DFT results

K8ZnTe2Se4 (I-4)
functional: HSE06+D3
magnetization M: 0.00 μ_B/atom

CdTlO₂ (P4/mmm)
functional: r2SCAN
magnetization M: 0.00 μ_B/atom

MnNiO₂ (R3̄m)
functional: r2SCAN+U
magnetization M: 0.00 μ_B/atom

Dy₂Ge₆O₂Se₇ (P3̄m1)
functional: rev-vdW-DF2
remark: 4f moments left out
magnetization M: 0.00 μ_B/atom

Ni₅Fe₇ (Cmmm)
functional: r2SCAN
magnetization M: 1.99 μ_B/atom

Cu₄YSi₃ (P4/mmm)
functional: r2SCAN
magnetization M: 0.00 μ_B/atom

La₆Sr₂₁O₂₆ (Immm)
functional: r2SCAN
magnetization M: 0.00 μ_B/atom

YCuSeS (P3m1)
functional: r2SCAN
magnetization M: 0.00 μ_B/atom

ordoñezite (ZnSb₂O₆)
functional: r2SCAN
magnetization M: 0.00 μ_B/atom

SnMo6S8 (R-3)
functional: r2SCAN
magnetization M: 0.00 μ_B/atom

Mo₂SeS₃ (P3m1)
functional: HSE06+D3
magnetization M: 0.00 μ_B/atom

HfPtO₄ (Pmn2₁)
functional: r2SCAN
magnetization M: 0.00 μ_B/atom